With r2SCAN, we obtain for the zirconium telluride Zr2Te3 [P-31c] a mean imaginary relative permittivity ε″ due to interband transitions in the 800–2500 nm range of 18.6, a ⟨σ_abs⟩/V over the 700–1350 nm band for a small sphere in H₂O of 8.6 μm² per μm³ and a ⟨σ_abs⟩/V over the 400–700 nm band for a small sphere in H₂O of 15.4 μm² per μm³. Calculations on L10 MnGa with r²SCAN+rVV10 yield a mean imaginary relative permittivity ε″ due to interband transitions in the 800–2500 nm range of 35.8, a ⟨σ_abs⟩/V over the 700–1350 nm band for a small sphere in H₂O of 5.1 μm² per μm³ and a ⟨σ_abs⟩/V over the 400–700 nm band for a small sphere in H₂O of 13.1 μm² per μm³. Calculations on the yttrium carbide Y4C5 [Pbam] with r2SCAN yield a mean imaginary relative permittivity ε″ due to interband transitions in the 800–2500 nm range of 11.0, a ⟨σ_abs⟩/V over the 700–1350 nm band for a small sphere in H₂O of 12.5 μm² per μm³ and a ⟨σ_abs⟩/V over the 400–700 nm band for a small sphere in H₂O of 21.3 μm² per μm³. Calculations on intermetallic LiSr3In [Cmcm] with r²SCAN+rVV10 yield a mean imaginary relative permittivity ε″ due to interband transitions in the 800–2500 nm range of 26.6, a ⟨σ_abs⟩/V over the 700–1350 nm band for a small sphere in H₂O of 8.2 μm² per μm³ and a ⟨σ_abs⟩/V over the 400–700 nm band for a small sphere in H₂O of 38.2 μm² per μm³. Calculations on Pd13Te3 [Fd-3m] with r2SCAN yield a mean imaginary relative permittivity ε″ due to interband transitions in the 800–2500 nm range of 41.1, a ⟨σ_abs⟩/V over the 700–1350 nm band for a small sphere in H₂O of 5.6 μm² per μm³ and a ⟨σ_abs⟩/V over the 400–700 nm band for a small sphere in H₂O of 20.3 μm² per μm³. With r2SCAN, we obtain for V2BC [Cmcm] a mean imaginary relative permittivity ε″ due to interband transitions in the 800–2500 nm range of 31.6, a ⟨σ_abs⟩/V over the 700–1350 nm band for a small sphere in H₂O of 4.5 μm² per μm³ and a ⟨σ_abs⟩/V over the 400–700 nm band for a small sphere in H₂O of 14.0 μm² per μm³. Calculations on Fe13Co3 [P4/mmm] with r2SCAN yield a mean imaginary relative permittivity ε″ due to interband transitions in the 800–2500 nm range of 24.2, a ⟨σ_abs⟩/V over the 700–1350 nm band for a small sphere in H₂O of 5.9 μm² per μm³ and a ⟨σ_abs⟩/V over the 400–700 nm band for a small sphere in H₂O of 14.2 μm² per μm³. With r2SCAN, we obtain for the bismuth tantalum oxide Bi6TaO12 [R-3] a mean imaginary relative permittivity ε″ due to interband transitions in the 800–2500 nm range of 1.9, a ⟨σ_abs⟩/V over the 700–1350 nm band for a small sphere in H₂O of 4.1 μm² per μm³ and a ⟨σ_abs⟩/V over the 400–700 nm band for a small sphere in H₂O of 1.6 μm² per μm³. With r2SCAN, we obtain for Sc4Bi3Se [Cmmm] a mean imaginary relative permittivity ε″ due to interband transitions in the 800–2500 nm range of 10.8, a ⟨σ_abs⟩/V over the 700–1350 nm band for a small sphere in H₂O of 5.7 μm² per μm³ and a ⟨σ_abs⟩/V over the 400–700 nm band for a small sphere in H₂O of 12.8 μm² per μm³. With r2SCAN, we obtain for Ti4MoSe4 [I4/m] a mean imaginary relative permittivity ε″ due to interband transitions in the 800–2500 nm range of 32.5, a ⟨σ_abs⟩/V over the 700–1350 nm band for a small sphere in H₂O of 5.6 μm² per μm³ and a ⟨σ_abs⟩/V over the 400–700 nm band for a small sphere in H₂O of 18.3 μm² per μm³. Calculations on Ti3Si [P42/n] with r2SCAN yield a mean imaginary relative permittivity ε″ due to interband transitions in the 800–2500 nm range of 40.1, a ⟨σ_abs⟩/V over the 700–1350 nm band for a small sphere in H₂O of 4.8 μm² per μm³ and a ⟨σ_abs⟩/V over the 400–700 nm band for a small sphere in H₂O of 15.1 μm² per μm³. With r2SCAN, we obtain for intermetallic MnCoGa [I4mm] a mean imaginary relative permittivity ε″ due to interband transitions in the 800–2500 nm range of 9.4, a ⟨σ_abs⟩/V over the 700–1350 nm band for a small sphere in H₂O of 9.3 μm² per μm³ and a ⟨σ_abs⟩/V over the 400–700 nm band for a small sphere in H₂O of 12.1 μm² per μm³. Calculations on Sc3Sb2Se [C2/m] with r2SCAN yield a mean imaginary relative permittivity ε″ due to interband transitions in the 800–2500 nm range of 7.3, a ⟨σ_abs⟩/V over the 700–1350 nm band for a small sphere in H₂O of 7.8 μm² per μm³ and a ⟨σ_abs⟩/V over the 400–700 nm band for a small sphere in H₂O of 13.6 μm² per μm³. With r²SCAN+rVV10, we obtain for ordered Zr0.5Ti0.5Te2 [P2/m] a mean imaginary relative permittivity ε″ due to interband transitions in the 800–2500 nm range of 19.0, a ⟨σ_abs⟩/V over the 700–1350 nm band for a small sphere in H₂O of 5.9 μm² per μm³ and a ⟨σ_abs⟩/V over the 400–700 nm band for a small sphere in H₂O of 15.9 μm² per μm³. With r2SCAN, we obtain for intermetallic LaPd5 [P6/mmm] a mean imaginary relative permittivity ε″ due to interband transitions in the 800–2500 nm range of 30.7, a ⟨σ_abs⟩/V over the 700–1350 nm band for a small sphere in H₂O of 4.7 μm² per μm³ and a ⟨σ_abs⟩/V over the 400–700 nm band for a small sphere in H₂O of 15.0 μm² per μm³. Calculations on the strontium platinum germanide SrPtGe [P213] with r2SCAN yield a mean imaginary relative permittivity ε″ due to interband transitions in the 800–2500 nm range of 22.8, a ⟨σ_abs⟩/V over the 700–1350 nm band for a small sphere in H₂O of 6.1 μm² per μm³ and a ⟨σ_abs⟩/V over the 400–700 nm band for a small sphere in H₂O of 17.8 μm² per μm³. Calculations on the zirconium carbide Zr8C5 [R-3m] with r2SCAN yield a mean imaginary relative permittivity ε″ due to interband transitions in the 800–2500 nm range of 28.4, a ⟨σ_abs⟩/V over the 700–1350 nm band for a small sphere in H₂O of 7.35 μm² per μm³ and a ⟨σ_abs⟩/V over the 400–700 nm band for a small sphere in H₂O of 16.1 μm² per μm³. With r2SCAN, we obtain for Sc5Sb4S [I4/m] a mean imaginary relative permittivity ε″ due to interband transitions in the 800–2500 nm range of 10.4, a ⟨σ_abs⟩/V over the 700–1350 nm band for a small sphere in H₂O of 5.8 μm² per μm³ and a ⟨σ_abs⟩/V over the 400–700 nm band for a small sphere in H₂O of 13.4 μm² per μm³. Calculations on intermetallic SrMgPd [Pnma] with r2SCAN yield a mean imaginary relative permittivity ε″ due to interband transitions in the 800–2500 nm range of 35.7, a ⟨σ_abs⟩/V over the 700–1350 nm band for a small sphere in H₂O of 5.7 μm² per μm³ and a ⟨σ_abs⟩/V over the 400–700 nm band for a small sphere in H₂O of 29.7 μm² per μm³. With r2SCAN, we obtain for the praseodymium rhodium phosphide PrRh6P4 [P-6] a mean imaginary relative permittivity ε″ due to interband transitions in the 800–2500 nm range of 24.6, a ⟨σ_abs⟩/V over the 700–1350 nm band for a small sphere in H₂O of 4.3 μm² per μm³ and a ⟨σ_abs⟩/V over the 400–700 nm band for a small sphere in H₂O of 11.4 μm² per μm³. With r2SCAN, we obtain for the erbium manganese silicide ErMnSi [Pnma] a mean imaginary relative permittivity ε″ due to interband transitions in the 800–2500 nm range of 26.8, a ⟨σ_abs⟩/V over the 700–1350 nm band for a small sphere in H₂O of 5.4 μm² per μm³ and a ⟨σ_abs⟩/V over the 400–700 nm band for a small sphere in H₂O of 16.6 μm² per μm³. Calculations on the praseodymium rhodium germanide PrRh6Ge4 [P-6m2] with r2SCAN yield a mean imaginary relative permittivity ε″ due to interband transitions in the 800–2500 nm range of 34.8, a ⟨σ_abs⟩/V over the 700–1350 nm band for a small sphere in H₂O of 4.3 μm² per μm³ and a ⟨σ_abs⟩/V over the 400–700 nm band for a small sphere in H₂O of 13.6 μm² per μm³. With r2SCAN, we obtain for TiNiSi-type MnCoGe a mean imaginary relative permittivity ε″ due to interband transitions in the 800–2500 nm range of 29.4, a ⟨σ_abs⟩/V over the 700–1350 nm band for a small sphere in H₂O of 4.1 μm² per μm³ and a ⟨σ_abs⟩/V over the 400–700 nm band for a small sphere in H₂O of 15.2 μm² per μm³. With r2SCAN, we obtain for the lanthanum nickel copper antimonide La2Ni4CuSb3 [P-4m2] a mean imaginary relative permittivity ε″ due to interband transitions in the 800–2500 nm range of 30.0, a ⟨σ_abs⟩/V over the 700–1350 nm band for a small sphere in H₂O of 7.2 μm² per μm³ and a ⟨σ_abs⟩/V over the 400–700 nm band for a small sphere in H₂O of 18.7 μm² per μm³. Calculations on V4BeC2 [Cmcm] with r2SCAN yield a mean imaginary relative permittivity ε″ due to interband transitions in the 800–2500 nm range of 40.0, a ⟨σ_abs⟩/V over the 700–1350 nm band for a small sphere in H₂O of 4.9 μm² per μm³ and a ⟨σ_abs⟩/V over the 400–700 nm band for a small sphere in H₂O of 12.6 μm² per μm³. With r2SCAN, we obtain for the zirconium tantalum carbide ZrTaC2 [R-3m] a mean imaginary relative permittivity ε″ due to interband transitions in the 800–2500 nm range of 14.2, a ⟨σ_abs⟩/V over the 700–1350 nm band for a small sphere in H₂O of 12.4 μm² per μm³ and a ⟨σ_abs⟩/V over the 400–700 nm band for a small sphere in H₂O of 14.6 μm² per μm³. Calculations on intermetallic V5Cr [Cmmm] with r2SCAN yield a mean imaginary relative permittivity ε″ due to interband transitions in the 800–2500 nm range of 32.3, a ⟨σ_abs⟩/V over the 700–1350 nm band for a small sphere in H₂O of 5.3 μm² per μm³ and a ⟨σ_abs⟩/V over the 400–700 nm band for a small sphere in H₂O of 9.9 μm² per μm³. Calculations on Ti4Pd15Au [P4/mmm] with r2SCAN yield a mean imaginary relative permittivity ε″ due to interband transitions in the 800–2500 nm range of 34.2, a ⟨σ_abs⟩/V over the 700–1350 nm band for a small sphere in H₂O of 2.2 μm² per μm³ and a ⟨σ_abs⟩/V over the 400–700 nm band for a small sphere in H₂O of 8.7 μm² per μm³. With r2SCAN, we obtain for Sc5Sb4Se [Immm] a mean imaginary relative permittivity ε″ due to interband transitions in the 800–2500 nm range of 9.9, a ⟨σ_abs⟩/V over the 700–1350 nm band for a small sphere in H₂O of 5.8 μm² per μm³ and a ⟨σ_abs⟩/V over the 400–700 nm band for a small sphere in H₂O of 13.0 μm² per μm³. Calculations on intermetallic Ti6MoCo5 [Immm] with r2SCAN yield a mean imaginary relative permittivity ε″ due to interband transitions in the 800–2500 nm range of 26.4, a ⟨σ_abs⟩/V over the 700–1350 nm band for a small sphere in H₂O of 4.1 μm² per μm³ and a ⟨σ_abs⟩/V over the 400–700 nm band for a small sphere in H₂O of 8.1 μm² per μm³. Calculations on the nickel zinc antimonide Ni5Zn2Sb [Cmmm] with r2SCAN yield a mean imaginary relative permittivity ε″ due to interband transitions in the 800–2500 nm range of 50.6, a ⟨σ_abs⟩/V over the 700–1350 nm band for a small sphere in H₂O of 4.7 μm² per μm³ and a ⟨σ_abs⟩/V over the 400–700 nm band for a small sphere in H₂O of 22.2 μm² per μm³. Calculations on the hafnium silicide Hf2Si [I4/mcm] with r2SCAN yield a mean imaginary relative permittivity ε″ due to interband transitions in the 800–2500 nm range of 26.3, a ⟨σ_abs⟩/V over the 700–1350 nm band for a small sphere in H₂O of 5.2 μm² per μm³ and a ⟨σ_abs⟩/V over the 400–700 nm band for a small sphere in H₂O of 13.2 μm² per μm³.